DFT results

According to r²SCAN, Mg3Pd2Sr (P6/mmm) has a reflectance at 450 nm of 46 %, a reflectance at 550 nm of 74 %, a reflectance at 633 nm of 78 % and a reflectance at 650 nm of 79 %. At the r²SCAN level, Pd2SrZn3 (P6/mmm) shows a reflectance at 450 nm of 43 %, a reflectance at 550 nm of 71 %, a reflectance at 633 nm of 73 % and a reflectance at 650 nm of 72 %. According to r²SCAN, Au4Ga2Sr3 (C2/m) has a reflectance at 450 nm of 49 %, a reflectance at 550 nm of 52 %, a reflectance at 633 nm of 58 % and a reflectance at 650 nm of 59 %. At the r²SCAN level, MgScSn (P63/mmc) shows a reflectance at 450 nm of 45 %, a reflectance at 550 nm of 44 %, a reflectance at 633 nm of 44 % and a reflectance at 650 nm of 45 %.